First-principles data

According to ωB97X-D3(BJ), the gas-phase formation of SiH2(OH)2 and HI from SiH2IOH and H2O by protonolysis has a Si–I bond distance (reacting bond, first reactant) of 2.43 angstrom, a first-reactant Mayer bond order for the Si–I bond that undergoes reaction of 1.13, a Si Hirshfeld charge (first reactant) of 0.37 e, a reacting H-O bond distance in reactant 2 of 0.96 angstrom and a Mayer bond order of the reacting H-O bond in the second reactant of 1.00.